Calculated properties

| Compound | Case | Method | Remark | Vacancy-hop activation energy relative to Zr self-diffusion (migration barrier difference minus binding energy) [eV] |
|---|---|---|---|---|
| Na substituted at the Zr position in non-crystalline Ni50Zr50 | site average | RPBE on r²SCAN geometries | the same calculation in r2SCAN missed its lab check; a learned potential made the glass; only 1 site gave a value; sites were chosen for an easy hop of the host's atom | -0.25 |